Simulation summary

formula & space group & case & functional & remark & result & measured \\
\hline
BaZn3(NH2)3ClF4 & P1 & - & HSE06 & - & volume 13.0 Å³/atom & - \\
LaNiIr & No. 74 & (101) facet, NM calculation & r2SCAN & - & surface energy σ 1.42 J/m^2 & - \\
Fe$_{3}$Ni$_{3}$In$_{2}$N$_{2}$ & No. 166 & (10$\bar{1}$1) facet & r2SCAN & - & surface energy σ 1.45 J/m^2 & - \\
Pd$_{3}$B & No. 62 & - & r2SCAN & - & ρ 10.78 g/cc; energy relative to competing phases -8 meV/atom; cohesive energy per atom 4.89 eV per atom; density of states at the Fermi level 0.36 per eV per atom & density = 10.925 g/cm³ (X-ray) \\
Ca$_{2}$Fe$_{6}$O$_{11}$ & No. 155 & - & r2SCAN+U & - & modulus of rigidity (G) 54 GPa; Young's modulus of elasticity 145 GPa & - \\
ordered In$_{1.875}$Ga$_{0.125}$O$_{3}$ & No. 148 & - & r2SCAN & - & formation energy from the elements -1.86 eV per atom & - \\
Ta2RuAu & P4/mmm & - & r2SCAN & - & formation energy from the elements -0.16 eV per atom & - \\
ZnFe2(AsO4)2(OH)2 & P21/c & - & r2SCAN+U & - & modulus of rigidity (G) 51 GPa; Young's modulus of elasticity 130 GPa & - \\
Hf$_{7}$B$_{10}$N$_{2}$ & No. 187 & (0001) facet & r2SCAN & - & vacuum work function 4.23 eV & - \\
Al$_{4}$Nb$_{3}$O$_{14}$ & No. 2 & - & r2SCAN & the magnetic order is undecided & maximum local moment m$_{max}$ 0.70 μ_B; net magnetization 0.06 T; energy of the lowest non-ferromagnetic order relative to the ferromagnetic state 0.0 meV per magnetic atom & - \\
Ge2MoN4 & Imma & - & r2SCAN & - & maximum local moment m$_{max}$ 0.73 μ_B; net magnetization 0.00 T; magnitude of the spin polarization at the Fermi level 0.00 %; energy of the lowest non-ferromagnetic order relative to the ferromagnetic state -51 meV per magnetic atom & - \\
Ti$_{2}$TcFe & No. 225 & - & r2SCAN & - & ρ 7.43 g/cc; energy relative to competing phases 6 meV/atom; cohesive energy per atom 5.45 eV per atom; density of states at the Fermi level 0.47 per eV per atom & - \\
CdSnO$_{3}$ & No. 161 & - & HSE06 & - & theoretical band-gap energy 2.50 eV & CdSnO3 (perovskite): band gap = 3.0 eV \\
PdS2 & Fd-3m & - & r2SCAN+rVV10 & - & ρ 4.74 g/cc; energy relative to competing phases 109 meV/atom; cohesive energy per atom 3.77 eV per atom & PdS2 (phase not stated): density = 4.92 g/cm³ (phase prepared at 63 kbar, 1450 C, pycnometry) \\
Ca4SnSe4S & C2/m & - & r2SCAN & - & volume 26.0 Å³/atom & - \\
Au2SiS3 & P-1 & gap: HSE06, wavelength: 589, thickness: 500 & r2SCAN+rVV10 with independent particles and HSE06's gap, at long wavelengths & - & long-wavelength refractive index (IPA) 2.35; static birefringence Δn (IPA) 0.128 & - \\